r²SCAN+rVV10 gives the band of the symmetric Si-C stretch of CH3 bonded to Si (one mode per cell) at the reacting site after the step Ge-H* + SiMe3(NMe2) → Ge-SiMe3* + HNMe2 on Ge(100)-(2×1), with one H on each dimer atom (1.3 nm² cell) (remark: the product may have lower forms) an ω_harm of 623 cm^-1 and a harmonic wavenumber after deuteration (H → D) of 557 cm^-1.

r2SCAN predicts that the silicon-hydrogen pair (Si_Ga–H_i) in gallium(III) nitride (charge 0, Cs symmetry, local vibrational mode: the 8th highest of 11, mostly of atoms other than the defect's H and Si, in a phonon gap) (remark: its lab check passed, but had no case like this) has a harmonic vibrational wavenumber of 505 cm^-1, a harmonic LVM frequency ω with ³⁰Si instead of ²⁸Si as the defect Si atom of 504 cm^-1 and a harmonic vibrational frequency with one ¹⁴N atom 1.82 Å from the defect's Si replaced by ¹⁵N of 497 cm^-1.